First-principles data

## orthorhombic Sr2Ag2Al (space group Immm)
HSE06 results
Debye temperature Θ_D from the average sound velocity: 196.1 K

## tetragonal BaSe2S (space group P-421m)
GGA-PBEsol results
Debye temperature Θ_D from the average sound velocity: 223.7 K

## hexagonal TiRuAl2 (space group P-6m2)
r²SCAN results
Debye temperature Θ_D from the average sound velocity: 540.7 K

## MgAs4 (space group P21/c)
GGA-PBEsol results
Debye temperature Θ_D from the average sound velocity: 278.1 K

## tetragonal Zn3Se2Te (space group I-4m2)
GGA-PBEsol results
Debye temperature Θ_D from the average sound velocity: 252.2 K

## orthorhombic Sb2SiO5 (space group Cmc21)
GGA-PBEsol results
Debye temperature Θ_D from the average sound velocity: 381.9 K
hole effective mass (harmonic mean over directions): 1.806 m_e

## trigonal LiScTe2 (space group P-3m1)
GGA-PBEsol results
Debye temperature Θ_D from the average sound velocity: 259.6 K

## orthorhombic TaVGe (space group Imma)
GGA-PBEsol results
Debye temperature Θ_D from the average sound velocity: 383.7 K